DFT results

Q: What does DFT (LDA) give for Sc2TiB6 [P6/mmm]?
A: The density of states within about 0.2 eV of the Fermi level is 0.266 states/eV per atom.

Q: What does DFT (r2SCAN) give for TiMo2Nb3C3 [R3]?
A: The density of states within about 0.2 eV of the Fermi level is 0.445 states/eV per atom.

Q: What does HISS+SOC give for NbMoSe3Te [P3m1] (biaxial ε∥ = -1%, (0001) plane)?
A: The density of states within about 0.2 eV of the Fermi level is 0.362 states/eV per atom.

Q: What does r2SCAN+SOC give for Sr2Zn4GaSnGe2 [Amm2]?
A: The density of states within about 0.2 eV of the Fermi level is 0.190 states/eV per atom.

Task: estimate the MS-PBEl result for CsKPF6 [P3m1].
Answer: density of states within about 0.2 eV of the Fermi level 0.465 states/eV per atom

Q: What does BEEF-vdW give for Ru6GeSi2 [P-6]?
A: The density of states within about 0.2 eV of the Fermi level is 0.796 states/eV per atom.

Q: What does DFT-PBEsol give for KNi2Se2 [I4/mmm] (pressurized to 8 GPa)?
A: The density of states within about 0.2 eV of the Fermi level is 0.945 states/eV per atom, the Drude plasma energy (mean over directions) is 3.583 eV, the Drude plasma energy (in the basal plane) is 3.915 eV, the Drude plasma energy (along c) is 2.804 eV, the resistivity times mean free path, ρλ (mean over directions) is 12.35 10⁻¹⁶ Ω m² and the resistivity times mean free path, ρλ (in the basal plane) is 9.842 10⁻¹⁶ Ω m².

Task: estimate the DFT-PBEsol result for SrMgCu2 [R-3m].
Answer: density of states within about 0.2 eV of the Fermi level 0.481 states/eV per atom, mean Fermi velocity 6.812 10⁵ m/s, shear modulus (Hill average) 18.91 GPa, Young's modulus (Hill average) 49.45 GPa, elastic constant C11 87.07 GPa and elastic constant C12 48.92 GPa

Q: What does DFT-PBEsol give for La3In2Ga [P-3m1] (uniaxial strain ∥ [11-20]: -0.75%)?
A: The density of states within about 0.2 eV of the Fermi level is 0.627 states/eV per atom, the energy relative to the unstrained cell is 0.287 meV/atom and the uniaxial stress, positive in tension is -0.416 GPa.

Q: What does hybrid DFT (HSE06) give for HfZr2Pt3Zn3 [Amm2]?
A: The density of states within about 0.2 eV of the Fermi level is 0.477 states/eV per atom.

Q: What does AM05 give for RhMn [Pm-3m]?
A: The density of states within about 0.2 eV of the Fermi level is 0.801 states/eV per atom, the mean Fermi velocity is 4.019 10⁵ m/s, the spin polarisation near the Fermi level is 75.16 % and the largest spin moment on one atom is 3.337 μB.
Experimentally, RhMn (tetragonal CuAu (L1_0) type, P4/mmm) has an ordered moment of 2.3 μB (for Mn, 77 K, neutron diffraction).

Task: estimate the DFT-PBEsol result for Sr2Fe2OS2Cl2 [I4/mmm].
Answer: density of states within about 0.2 eV of the Fermi level 0.425 states/eV per atom, spin polarisation near the Fermi level -62.29 % and largest spin moment on one atom 3.347 μB

Q: What does LDA+SOC give for GaAg3 [P-6m2]?
A: The density of states within about 0.2 eV of the Fermi level is 0.225 states/eV per atom.

Task: estimate the DFT-PBEsol result for CaYPt2 [P4/mmm] (-0.75% uniaxial strain along [001]).
Answer: density of states within about 0.2 eV of the Fermi level 0.414 states/eV per atom, mean Fermi velocity 7.146 10⁵ m/s, energy relative to the unstrained cell 0.215 meV/atom and uniaxial stress, positive in tension -0.628 GPa

Q: What does DFT (LDA) give for Mo2Ru3Ni [P-6m2] (+6.75% shear strain between [11-20] and [1-100])?
A: The density of states within about 0.2 eV of the Fermi level is 1.188 states/eV per atom and the largest spin moment on one atom is 0.000 μB.

Task: estimate the DFT (LDA) result for ditantalum boride [R3m] (constrained to the Zr2B lattice).
Answer: density of states within about 0.2 eV of the Fermi level 0.914 states/eV per atom